Calculated properties

SOGGA predicts that Hg3Mg4Se7 (No. 146) (remark: doubtful: it includes the strain energy of another functional's geometry) has an enthalpy of formation of -0.7 eV per atom.
PET-OMat-S (machine-learned potential) predicts that AgHg2InSeS3 (No. 8) has an enthalpy of formation of -0.3 eV per atom.
PET-MAD-S 1.6 (machine-learned potential) gives BaCaAg2Te2F2 (P4mm) an enthalpy of formation of -2.1 eV per atom.
HSE06 predicts that BiGeSbSe4 (No. 160) (remark: doubtful: it includes the strain energy of another functional's geometry) has an enthalpy of formation of -0.2 eV per atom.
PBEsol predicts that LaAu2ZnAl (No. 119) has an enthalpy of formation of -0.6 eV per atom.
WC predicts that MgTiF6 (C2/m) has an enthalpy of formation of -3.5 eV per atom.
r2SCAN gives MgAg2SnTe4 (I-42m) an enthalpy of formation of -0.4 eV per atom.
HSE06 predicts that ZnSiPAs (No. 24) has an enthalpy of formation of -0.3 eV per atom.
MACE-MPA-0 (machine-learned potential) gives Hf2SnPtS8 (No. 12) an enthalpy of formation of -0.9 eV per atom.
HSE06 gives CsTlK2I4 (P2/m) an enthalpy of formation of -1.5 eV per atom.
r2SCAN+D3(BJ)-ATM+SOC gives TaMo2Pt (P42/mmc) (remark: doubtful: it includes the strain energy of another functional's geometry) an enthalpy of formation of -0.2 eV per atom.
LDA gives YAsV2O8 (No. 119) an enthalpy of formation of -2.6 eV per atom.
PET-OMat-S (machine-learned potential) predicts that Pd4AgAl5 (P4/mmm) has an enthalpy of formation of -0.7 eV per atom.
r2SCAN gives GaAsSiO (No. 129) an enthalpy of formation of -0.5 eV per atom.
PBEsol predicts that In3GaAs4 (P-4m2) has an enthalpy of formation of -0.2 eV per atom.
r2SCAN+rVV10+SOC gives GaAl4Sb5 (No. 8) an enthalpy of formation of -0.2 eV per atom.